Calculated properties

When the neutral Naᵢ defect in disodium sulfate-V (42-atom simulation cell, with respect to the elemental phases) is calculated with DFT (r2SCAN), the formation enthalpy is 3.33 eV.
We ran SCAN on the neutral Mo_W defect (next to 10 Si) in W₃MoGeSi₇ (Amm2, No. 38) (24-atom simulation cell, with respect to the elemental phases) (remark: doubtful: it includes the strain energy of another functional's geometry) and found that its formation enthalpy is -0.56 eV.
When the neutral Te_Se defect (site 3 of 3) in ordered HfSe₀.₇₅Te₁.₂₅ (P3m1, No. 156) (36-atom simulation cell, with respect to the elemental phases) is calculated with PET-OMat-S (machine-learned potential) (remark: doubtful: it includes the strain energy of another functional's geometry), the formation enthalpy is 0.90 eV.
We ran PET-OMat-S (machine-learned potential) on a neutral S-on-Se antisite in Tl3AsSe2S (Cm) (28-atom cell, from the pure elements) and found that its formation enthalpy is 0.01 eV.
We ran DFT (r2SCAN) on the neutral B_Al defect (site 2 of 3) in Al₃B₅N₈ (Cm, No. 8) (32-atom simulation cell, with respect to the elemental phases) and found that its formation enthalpy is 0.13 eV.
When the neutral V_In defect in InN (indium mononitride) (in the indium-rich limit, using a cell of 36 atoms) is calculated with MACE-MPA-0 (machine-learned potential), the formation enthalpy is 4.39 eV.
We ran DFT-PBEsol on the neutral Oᵢ defect in ordered Cd₀.₅Hg₀.₅Se (P1, No. 1) (24-atom simulation cell, with respect to the elemental phases) and found that its formation enthalpy is 0.16 eV.
When the neutral V_Cu defect in TiNbCuAl₅ intermetallic (P4/mmm, No. 123) (32-atom simulation cell, with respect to the elemental phases) is calculated with optB88-vdW (remark: doubtful: it includes the strain energy of another functional's geometry), the formation enthalpy is 0.98 eV.
We ran r2SCAN+rVV10 on the neutral Zn_Mg defect (site 2 of 2) in magnesium zinc oxide MgZn₂O₃ (Cm, No. 8) (36-atom simulation cell, with respect to the elemental phases) and found that its formation enthalpy is 2.46 eV.
When the neutral Cdᵢ defect in magnesium zinc cadmium selenide Mg₅ZnCdSe₇ (Imm2, No. 44) (28-atom simulation cell, with respect to the elemental phases) is calculated with DFT (r2SCAN), the formation enthalpy is 2.61 eV.
When the neutral V_Pb defect (site 3 of 4) in Pb₄SSeTe₂ (Pmm2, No. 25) (32-atom simulation cell, with respect to the elemental phases) is calculated with DFT-PBE (remark: doubtful: it includes the strain energy of another functional's geometry), the formation enthalpy is 2.07 eV.
When the neutral V_Si defect (site 3 of 15) in ordered Ge₀.₀₆₂₅Si₀.₉₃₇₅ (Cm, No. 8) (in the silicon-rich limit, using a cell of 48 atoms) is calculated with MACE-MPA-0 (machine-learned potential), the formation enthalpy is 2.56 eV.
We ran PBE+D3(BJ) on the neutral Ge_Sn defect (site 2 of 2) in ordered Sn₀.₇₅Ge₀.₂₅O₂ (P2/m, No. 10) (24-atom simulation cell, with respect to the elemental phases) and found that its formation enthalpy is 0.45 eV.
We ran optB88-vdW on a neutral Ta vacancy in alpha-Ta2C (P-3m1) (27-atom cell, C-rich) (remark: doubtful: it includes the strain energy of another functional's geometry) and found that its formation enthalpy is 3.97 eV.
We ran DFT-PBE on the neutral V_O defect (site 3 of 4) in LuScSi₂O₇ (C2, No. 5) (33-atom simulation cell, with respect to the elemental phases) (remark: doubtful: it includes the strain energy of another functional's geometry) and found that its formation enthalpy is 5.04 eV.
When the neutral V_Cd defect in ordered Cd₀.₅Zn₀.₅Se (Pmc2₁, No. 26) (32-atom simulation cell, with respect to the elemental phases) is calculated with RPBE (remark: doubtful), the formation enthalpy is 3.24 eV.
When the neutral Siᵢ defect in Mg₄GeSiO₈ (P3m1, No. 156) (28-atom simulation cell, with respect to the elemental phases) is calculated with SevenNet-l3i5 (machine-learned potential), the formation enthalpy is 3.03 eV.
We ran DFT-PBE on the neutral V_Ti defect in ordered Zr₀.₅Ti₀.₅O₂ (Pmc2₁, No. 26) (24-atom simulation cell, with respect to the elemental phases) (remark: doubtful: it includes the strain energy of another functional's geometry) and found that its formation enthalpy is 15.33 eV.
When a neutral Li vacancy (next to 8 Li) in Li3Sb (Fm-3m) (32-atom cell, Sb-rich) is calculated with DFT (LDA) (remark: doubtful), the formation enthalpy is 0.16 eV.
We ran SevenNet-0 (machine-learned potential) on a neutral F vacancy in RbNaF2 (R-3m) (28-atom cell, from the pure elements) and found that its formation enthalpy is 4.19 eV.
When the neutral V_Ga defect (site 6 of 6) in Ga₆P₅As (Cm, No. 8) (36-atom simulation cell, with respect to the elemental phases) is calculated with DFT (r2SCAN) (remark: doubtful: it includes the strain energy of another functional's geometry), the formation enthalpy is 3.25 eV.
We ran DFT (r2SCAN) on the neutral V_O defect (4-fold site) in CuGaGe₂O₆ (R3, No. 146) (40-atom simulation cell, with respect to the elemental phases) (remark: doubtful: it includes the strain energy of another functional's geometry) and found that its formation enthalpy is 3.52 eV.
We ran DFT (r2SCAN) on the neutral V_O defect (next to 1 Si) in Zr₂SiGeO₈ (C2, No. 5) (24-atom simulation cell, with respect to the elemental phases) and found that its formation enthalpy is 6.31 eV.
When a neutral Ge vacancy in Pt3PdGeSi3 (Pm) (32-atom cell, from the pure elements) is calculated with DFT-PBEsol, the formation enthalpy is 0.90 eV.
When a neutral Hg vacancy in HgCdSTe (P-4m2) (32-atom cell, from the pure elements) is calculated with PET-OMAD-S (machine-learned potential), the formation enthalpy is 1.54 eV.
When the neutral Pd_Na defect in Na₄Pd₃AuPb₄ intermetallic (C222, No. 21) (24-atom simulation cell, with respect to the elemental phases) is calculated with DFT (r2SCAN) (remark: doubtful: it includes the strain energy of another functional's geometry), the formation enthalpy is 0.67 eV.
When a neutral P interstitial in Al3P2As (P3m1) (under -1.2% of biaxial strain in the (0001) plane ({111} on the underlying cubic axes), 24-atom cell, from the pure elements) is calculated with DFT-PBE (remark: doubtful: it includes the strain energy of another functional's geometry), the formation enthalpy is 3.56 eV.
We ran rev-vdW-DF2 on a neutral As vacancy in Ga3AlAsSb3 (R3m) (32-atom cell, from the pure elements) (remark: doubtful: it includes the strain energy of another functional's geometry) and found that its formation enthalpy is 2.34 eV.
We ran PET-MAD-S 1.6+D3(BJ) (machine-learned potential) on the neutral Biᵢ defect in BiSb₃Se₃Te₃ (Pm, No. 6) (40-atom simulation cell, with respect to the elemental phases) and found that its formation enthalpy is 1.58 eV.
We ran DFT (LDA) on the neutral V_Si defect (next to 4 Co, 2 Ni and 2 Si) in cobalt nickel silicide CoNiSi₂ (Pmc2₁, No. 26) (32-atom simulation cell, with respect to the elemental phases) (remark: doubtful: it includes the strain energy of another functional's geometry) and found that its formation enthalpy is 3.81 eV.
We ran DFT (LDA) on the neutral V_Al defect (site 1 of 2) in magnesium aluminum boride MgAl₃B₈ (Pmmm, No. 47) (48-atom simulation cell, with respect to the elemental phases) (remark: doubtful: it includes the strain energy of another functional's geometry) and found that its formation enthalpy is 1.03 eV.
We ran r2SCAN+rVV10 on the neutral V_O defect in a sheet of H₂MnO₂ (35-atom simulation cell, with respect to the elemental phases) (remark: not the ground state; doubtful: it includes the strain energy of another functional's geometry) and found that its formation enthalpy is 3.74 eV.